1. W(110) (clean surface), inhibitor layer of butanoic acid (bound by nPrCOOH → C4H7O* + O* + ½ H2), slab cell with a surface area of 1.48 nm²: optB88-vdW//r2SCAN+rVV10 (remark: r2SCAN+rVV10 missed its lab check on layers' densities and losses; the first product reacted further) saturation coverage, until sites run out or further molecules gain over 1.9 eV less than the first 4.0 molecules per nm²